Formula & Space group & Theory & Remark & Relative energy vs. the sphalerite-type polymorph [meV/atom] \\
\hline
wurtzite zinc(II) selenide & P6$_3$mc, no. 186 & PBE+D3(BJ) & doubtful: it includes the strain energy of another functional's geometry & 6.96 \\
15R-silicon carbide & - & PET-MAD-S 1.6+D3(BJ) (machine-learned potential) & - & 3.85 \\
hexagonal cadmium sulphide & - & PET-MAD-S 1.6 (machine-learned potential) & - & -5.41 \\
wurtzite cadmium telluride & - & SCAN & - & 4.18 \\